## Cd2Zn2SeTe3(11-20) surface (space group R3m, #160), thickness t = 11.1 Å
DFT (PBE) results
ionisation energy: 5.31 eV

## silver aluminum ditelluride(11-20) surface (space group P3m1, #156), thickness t = 6.6 Å
DFT (PBEsol) results
γ_surf: 0.18 J/m²

## CdHgSSe(11-20) surface (space group P3m1, #156), thickness t = 8.4 Å
DFT (LDA) results
ionisation energy: 5.87 eV

## GaAl2P3 (space group Imm2), under -2% of biaxial strain in the (100) plane ({110} on the underlying cubic axes)
DFT (PBEsol) results
unit cell dimension a: 3.785 Å
b-axis lattice constant: 3.915 Å
unit-cell parameter c: 16.04 Å

## CuAu-type NaBi, neutral vacant Bi site (Va_{Bi}), Bi-rich case, periodic cell with 32 atoms
DFT (LDA) results
remark: doubtful: it includes the strain energy of another functional's geometry
formation energy: 0.96 eV

## Ca-Mg compound CaMg2 (space group P63/mmc, #194)
MACE-MPA-0 (machine-learned potential) results
formation energy: -0.12 eV/atom
experiment: formation enthalpy = -42 kJ/mol (C14 Laves)

## ZnSb2O4 (space group P42/mbc), B substituting for Zn, 1 in 4
DFT (PBE) results
average of the 6 shortest interatomic distances from the doping site: 2.008 Å
change in cell volume per atom: -7.106 %

## fcc indium metal(111) surface, thickness t = 8.3 Å
DFT (LDA) results
remark: doubtful
electronic density of states near the Fermi level (within about 0.2 eV): 0.616 states/eV per atom

## lithium bisulfide (space group Pmc21, #26), Sb-on-S substitution (Sb_{S}) (site 1 of 2), on 1 of 8 sublattice sites
DFT (PBEsol) results
M_tot per cell: 1 μB
maximum atom-resolved spin moment: 0.285 μB

## AgTe2Se (space group I4/mmm, #139)
DFT (PBE) results
electronic density of states near the Fermi level (within about 0.2 eV): 0.388 states/eV per atom
average Fermi velocity: 8.942 10⁵ m/s

## zinc-blende SiGe (space group F-43m), (110) surface, 9.9 Å film, hydrogen-capped
DFT (LDA) results
remark: doubtful: it includes the strain energy of another functional's geometry
surface formation energy with respect to the bulk and H2 molecules: 0.074 J/m²

## YSc2InN4 (space group Pmm2), neutral Ne interstitial, under +2% of biaxial strain in the (001) plane (on the ordered crystal's own axes), 32-atom cell
DFT (PBEsol) results
maximum atomic displacement in the host lattice: 0.418 Å

## beta-trisilicon tetranitride(0001) surface, thickness t = 5.8 Å
PBEsol+D3 results
ionisation energy: 6.13 eV

## InAlO3 (indium aluminum oxide) (space group R32, #155)
DFT (PBEsol) results
calculated band-gap energy: 2.26 eV

## ZrSnS4 (zirconium tin sulfide) (space group P2/m, #10)
PET-OMat-S+D3(BJ) (machine-learned potential) results
volume: 22.3 Å3/atom

## ordered Sn0.2Si0.8C (space group Cm, #8), neutral vacant Si site (Va_{Si}) (site 1 of 4), 30-atom cell, μ_i = μ_i(pure element)
SevenNet-l3i5 (machine-learned potential) results
formation energy: 7.04 eV

## Si2GeN4 (space group P1, #1), neutral vacant Si site (Va_{Si}) (site 8 of 8), 28-atom cell, μ_i = μ_i(pure element)
DFT (r2SCAN) results
formation energy: 11.67 eV

## wurtzite boron nitride, neutral vacant B site (Va_{B}), +1.5% biaxial strain in the (0001) plane, 48-atom supercell
WC results
M_tot per cell: 3 μB
maximum atom-resolved spin moment: 0.534 μB

## Bi2Te3 (space group R-3m), sheet, 3 layers
PBEsol+D3(BJ) results
ionisation energy: 4.88 eV
experiment: Bi2Te3 (R-3m): ionisation energy = 5.3 eV (photoemission threshold)

## CaMgF4 (calcium magnesium fluoride) (space group P4/mmm, #123)
DFT (PBE) results
remark: doubtful: it includes the strain energy of another functional's geometry
mixing energy relative to CaF2 and MgF2 in the Fm-3m structure: 42.51 meV atom⁻¹

## spinel Ni3O4
SevenNet-0 (machine-learned potential) results
volume: 10.4 Å3/atom

## alpha-gallium sesquioxide (space group R-3c, #167), neutral vacant O site (Va_{O}), supercell of 40 atoms
DFT (LDA) results
mean outward displacement of first-shell atoms from the defect site: -0.088 Å
maximum atomic displacement in the host lattice: 0.297 Å

## WMo3S4Te4 (space group P3m1, #156), Re-on-Mo substitution (Re_{Mo}) (site 1 of 3), on 1 of 9 sublattice sites
DFT (LDA) results
remark: doubtful: it includes the strain energy of another functional's geometry
substitution energy: 1.54 eV

## wurtzite aluminum monophosphide, neutral vacant Al site (Va_{Al}), supercell of 36 atoms
DFT (r2SCAN) results
remark: doubtful: the moment doesn't fit the electron count, so bands are partly filled on this k-mesh
calculated largest energy gap near the Fermi level: 1.713 eV
calculated energy separation between the highest filled and lowest empty states: 0.000 eV
experiment: undoped AlP (zincblende, F-43m): band gap = 2.42 eV (300 K, indirect)

## AuSbTe2 (space group R3m, #160)
MACE-MPA-0 (machine-learned potential) results
remark: without LO-TO splitting
highest Γ-point phonon frequency: 137 cm^-1

## BiSbSTe2 (space group P1), neutral Bi vacancy (next to 3 S and 3 Te), 30-atom cell
DFT (LDA) results
remark: doubtful
M_tot per cell: 0.000 μB
maximum atom-resolved spin moment: 0.000 μB

## IrPtSi2 (iridium platinum silicide) (space group Pmn21, #31), (100) surface plane, thickness t = 7.1 Å
DFT (PBEsol) results
average nearest-neighbor distance ⟨d_NN⟩: 2.348 Å
distance between the top and bottom atomic planes of the slab: 5.242 Å
separation of the closest pair of atoms: 2.307 Å

## CoNiSi2 (space group P21)
PET-OMat-S (machine-learned potential) results
formation energy: -0.52 eV/atom

## PbGeBr2I2 (space group P2/m, #10), two-dimensional crystal, 1 layer thick
HSE03 results
calculated lowest direct band-gap energy E_dir: 3.091 eV

## Sr2CuO2I2 (space group I4/mmm, #139)
DFT (LDA) results
remark: doubtful: it includes the strain energy of another functional's geometry
formation energy: -2.09 eV/atom

## Cd2Zn3S3Se2 (space group R3m, #160)
hybrid DFT (HSE06) results
calculated band-gap energy: 2.40 eV

## ordered Ge0.25Si0.75(100) surface (space group P2/m, #10), hydrogen-terminated film, 6.4 Å thick
DFT (PBE) results
electron affinity (EA): 3.51 eV